First-principles data

formula & space group & system & functional & remark & conduction-band effective mass [m_0] & observed \\
\hline
α-HScO2 & Pnma & - & PBEsol & doubtful & 2.08 & - \\
NaLaZr2O6 & I-42m & - & PBE & doubtful & 1.40 & - \\
ordered Mo$_{0.75}$W$_{0.25}$S$_2$ & Imm2 & (010) biaxial strain, ε = +1% & GFN1-xTB (tight binding) & doubtful: it relaxed to a cell whose proportions differ from the given one's by over 8% & 0.80 & - \\
cubic SrHfO$_3$ & Pm-3m & - & LDA & - & 0.46 & - \\
La$_2$ScAlO$_6$ & R-3 & (0001) biaxial strain, ε = -0.8% & BLYP & doubtful & 3.42 & - \\
ordered W$_{0.75}$Mo$_{0.25}$Se$_{1.5}$Te$_{0.5}$ & Pmm2 & - & PBE+D3(BJ) & - & 0.63 & - \\
Tl$_3$AsO$_3$ & R3m & - & rSCAN & - & 0.63 & - \\
YScIn2N4 & P2/m & - & revPBE & - & 0.37 & - \\
ordered Mg$_{0.25}$Zn$_{0.75}$O & P3m1 & under uniaxial strain of -1.6% in the [1-100] direction & LDA & - & 0.21 & - \\
10H-SiC & P3m1 & uniaxially strained by +2% along [1-100], zero transverse strain & r2SCAN & - & 0.47 & unstrained SiC (α, P63mc): electron mass 0.6 m_e (averaged effective mass) \\
ScGe$_2$SbTe$_5$ & P3m1 & uniaxially strained by +1% along [11-20], zero transverse strain & rev-vdW-DF2 & - & 0.30 & - \\
ordered PbTi$_{0.5}$Zr$_{0.5}$O$_3$ & P4/mmm & - & AM05 & doubtful & 0.73 & - \\